{"formula": "ordered W0.5Mo0.5NiP2", "sg": "P-6m2, #187", "xc": "r2SCAN", "mean interband ε2 from 800 to 2500 nm": 25}
{"formula": "AgCu5", "sg": "Cmmm, #65", "xc": "r2SCAN", "mean interband ε2 from 800 to 2500 nm": 2.0}
{"formula": "SrIrSn2", "sg": "Cmcm", "xc": "r2SCAN", "mean interband ε2 from 800 to 2500 nm": 21}
{"formula": "AuAg2SbTe4", "sg": "P2/m, #10", "xc": "r2SCAN+rVV10", "mean interband ε2 from 800 to 2500 nm": 37}
{"formula": "Ni8BaAs4", "sg": "I4/m, #87", "xc": "r2SCAN", "mean interband ε2 from 800 to 2500 nm": 40}
{"formula": "Ag3Cu", "sg": "C2/m, #12", "xc": "r2SCAN", "mean interband ε2 from 800 to 2500 nm": 6.0}
{"formula": "CuZrHf", "sg": "Cmcm, #63", "xc": "r2SCAN", "mean interband ε2 from 800 to 2500 nm": 41}
{"formula": "ZnMn6Ge6", "sg": "P6/mmm, #191", "xc": "r2SCAN", "mean interband ε2 from 800 to 2500 nm": 29}